Calculated properties

Ag2HgGeSe2Te2 (space group Ama2, #40) by HSE06 (remark: doubtful: it includes the strain energy of another functional's geometry) → ΔH_f -0.15 eV per atom
TaPd7 (space group C2/m) by GFN1-xTB (tight binding) (remark: without LO-TO splitting) → highest phonon wavenumber at q = 0 (without LO–TO splitting) 201 1/cm
SiF4 (space group C2/c, #15), ε_biax = -1% in the (001) plane by HSE06+D3 → d_max from F to its first coordination shell 1.564 Å, lattice strain perpendicular to the (001) planes 0.579 %
BaMgAg2P2O8 (space group P-3) by PBEsol → elastic constant C33 121.3 GPa, elastic constant C44 38.19 GPa, isotropic Poisson ratio (VRH) 0.311, aggregate compressional wave velocity V_P 5.350 km/s, isotropic aggregate V_S 2.800 km/s, θ_D from the mean sound velocity 402.6 K